Computed values

When Al3Mo5 (I4/mcm) is calculated with EAM (force field), the isotropic shear modulus μ (Hill approximation) is 77.30 GPa, the Hill-averaged Young's modulus is 204.8 GPa, the elastic modulus C11 is 340.7 GPa, the elastic modulus C12 is 140.9 GPa, the elastic modulus C13 is 128.9 GPa and the elastic modulus C33 is 283.7 GPa.
We ran PET-OMat-S (machine-learned potential) on CuCo7 (R-3m) and found that its isotropic shear modulus μ (Hill approximation) is 89.36 GPa, its Hill-averaged Young's modulus is 229.0 GPa, its elastic modulus C11 is 328.6 GPa, its elastic modulus C12 is 115.8 GPa, its elastic modulus C13 is 84.60 GPa and its elastic modulus C33 is 345.1 GPa.